With DFT (PBEsol), we obtain for NiPd3Ge2Si2 (space group Pm) a formation energy from the elements of -0.51 eV/atom.

Calculations on the (112̄0) Ag2 As2 Ce1 surface (space group P3̄m1, trigonal) (6.5 Å film) with DFT (PBE) yield an avg. NN distance r_NN of 2.697 angstrom, a z_max − z_min of the slab's atomic positions of 4.517 angstrom and a smallest interatomic separation of 2.622 angstrom.

Calculations on Hf3Fe3PbGe2 (space group P-62m) with DFT (PBE) yield an atomic volume of 16.6 Å³/atom.

With DFT (PBE), we obtain for the (100) Co1 Ni1 Pd1 surface (space group I4mm, tetragonal) (3.9 Å film) a surface energy σ of 1.94 J/m^2.

With r²SCAN+D4, we obtain for carbon at the nitrogen position (CN) in B1 N1 (space group F4̄3m, cubic) (1 in 27) (remark: doubtful: the moment doesn't fit the electron count, so bands are partly filled on this k-mesh) a cell spin magnetic moment of 0.764 μ_B and a largest on-site spin moment of 0.137 μ_B.

With DFT (PBEsol), we obtain for a (110) slab of Nb1 Rh1 (about 8 Å thick, with Cu for the outermost Rh) a N(E) within ~0.2 eV of E_F of 1.096 states/eV per atom.

With DFT (PBE), we obtain for the (100) surface of LiNiO2 (space group C2/m) (4.8 Å film) a conduction band minimum below the vacuum level of 6.36 eV.

With PBE+D3(BJ), we obtain for a sheet of LiBiCl2Br2 (space group Cmmm) (2 layers) a valence band maximum below the vacuum level of 6.79 eV.